At the r2SCAN level, CaLi2SiSe4 [I-42m] shows a valence-band hole effective mass within the ab plane of 0.51 mₑ and a hole effective mass along [001] of 1.2 mₑ.
According to r2SCAN, RhZr2Ge2 [P4/mbm] has a worst-axis resistivity scaling figure of merit ρ0 × λ of 78.7 ×10⁻¹⁶ Ω m².